Simulation summary

Task: estimate the PBE result for CaCrO4 [I41/amd] (-1.5% (001) biaxial strain).
Answer: m_e* 1.37 m_0

Q: What does r2SCAN give for VBiO2F2 [C2/c]?
A: The theoretical E_CBM − E_VBM over the mesh k-points only (may exceed the true E_g, taken as 0 if below 0.1 eV) is 0.95 eV.

Q: What does PET-OMat-S (machine-learned potential) give for CoSb6Te2 [P-62m]?
A: The V/N is 27.0 A^3/atom.

Task: estimate the r2SCAN result for Cs2PtH6 [Fm-3m].
Answer: theoretical smallest direct gap 4.231 eV

Task: estimate the PBEsol result for Ba2ZrTiO6 [Amm2] (+1% biaxial strain in the (001) plane).
Answer: m_e* 0.69 m_0

Task: estimate the HSE03 result for a sheet of HfSeTe (+2.4% biaxial strain in its plane).
Answer: theoretical smallest direct gap 1.287 eV

Task: estimate the PBEsol result for a two-dimensional crystal of Hf2ZrS2Se4 (+2.25% in-plane uniaxial strain perpendicular to the shortest lattice vector).
Answer: harmonic average of the effective mass of holes over crystal directions 0.187 m_0, E_strain 4.143 meV per atom and 2D uniaxial stress σ (positive in tension) 1.486 N/m

Q: What does PBE give for La2ScAlO6 [Fm-3m]?
A: The V/N is 12.2 A^3/atom.

Q: What does PBEsol give for GaAlN2 [Pmc21]?
A: The static dielectric constant κ is 9.5.

Q: What does r²SCAN+rVV10 give for AlBNP [Amm2]?
A: The formation enthalpy is -0.21 eV/atom.

Task: estimate the PBE result for Al2BAs3 [P3m1] (remark: doubtful).
Answer: V/N 20.4 A^3/atom

Q: What does r²SCAN+rVV10 give for InCrO3 [R3c]?
A: The magnetic moment per atom is 0.60 μB/atom.